Calculated properties

Task: estimate the HSE06 hybrid DFT result for rock-salt LiH (r2SCAN-optimized structure) (remark: on the structure from r²SCAN).
Answer: electronic dielectric constant 3.97
Experimentally, it has an electronic permittivity of 3.6 (low temperature).